Simulation summary

- rhombohedral InGaZnO$_4$ (R3m) with W substituting for 11.1% of the In (1.4×10²¹ dopants per cm³), crystalline, Ga and Zn in distinct layers, ordered neutral dopants, lattice constants fixed at pristine r2SCAN values, dopant site symmetry m, SOC neglected: HSE06 on r2SCAN geometries (remark: not checked against measurements; dopant states pin the Fermi level, so the carrier count is an estimate) doping-induced conduction band edge shift ΔE$_c$ for the lowest split level (majority spin) -0.091 eV, spectral weight of the lowest majority-spin level of the split conduction band minimum 75 %, change in energy on doping of the second-lowest component of the split majority-spin conduction band edge 0.375 eV, spectral weight of the second-lowest level into which the conduction band edge splits (majority spin) 9 %, shift on doping of the third-lowest level into which the conduction band edge splits (majority spin) 0.528 eV, spectral weight of the third-lowest level into which the conduction band edge splits (majority spin) 15 %
- gas-phase dissociation ZnEt(SH) → ZnEt + SH: B2GP-PLYP-D3(BJ)//ωB97X-D3(BJ) (remark: not checked against measurements) 0 K bond dissociation energy 3.60 eV
- the CsCl-type RhAl(110) / 8 Cl atoms per nm² / CsCl-type RhAl(110) junction, listed from the bottom up, close-packed rows parallel: r2SCAN + Landauer transport (remark: this method missed its lab check on sharp joins of pure metals; an idealized interface) resistance–area product (RA) 15.9 fΩ m², average reflection probability R 86.8 %, Landauer conductance per unit area 0.05449 ×10¹⁵ S/m²
- initially unpassivated nickel (111) surface with sulfur adsorbed to an areal density of 1.6 atoms/nm², removal of one surface atom as Ni(g), 0.62 nm² surface cell: RPBE//r2SCAN+rVV10 (remark: not checked against measurements; an upper bound; its electronic state is in doubt) E$_{rem}$, lowest value among the sites found, any ligands sourced from the surface 5.11 eV
- vitreous Sc$_2$O$_3$, reaction Sc-O + H2O → Sc-OH + H-O of one molecule with one Sc-O bond, at one representative 2.31 Å Sc–O bond, attacked Sc coordinated by 7 O, leaving O by 4 Sc at 90°, 100° and 132° to that bond: r2SCAN+rVV10 (remark: a learned potential made the glass; other bonds change too; rough, as the saddle's unstable mode wasn't resolved; a higher saddle may lie on the way) ΔE$_{ZPE}$ at the TS (vs. free gas + empty glass) 0.07 eV
- gas-phase dissociation GeH2MeCl → GeH2Me + Cl: B2GP-PLYP-D3(BJ)//ωB97X-D3(BJ) (remark: not checked against measurements) 0 K bond dissociation energy 4.23 eV
- the gas-phase dissociative electron attachment e⁻ + SiMe2(tBu) → SiMe(tBu)⁻ + CH3: B2GP-PLYP-D3(BJ)//ωB97X-D3(BJ) (remark: not checked against measurements) thermodynamic energy threshold E$_{thr}$ at 0 K 2.13 eV
- otherwise H-terminated Si(001)-(2×1), reaction GeH3* + H* → GeH2* + H2(g) (elimination from an adsorbed fragment; the group's H leaves with the other site's H) at neighbouring atoms of two dimers in one row (Ge-GeH3 and Ge-H), 2.36 nm² surface cell: HSE06-D3(BJ)//r2SCAN+rVV10 with a ωB97M-V cluster correction (remark: not checked against measurements) energy of reaction to the separated products 1.03 eV, energy change of reaction up to the adsorbed products 1.00 eV, ΔE$_{des}$ of the gaseous product 0.03 eV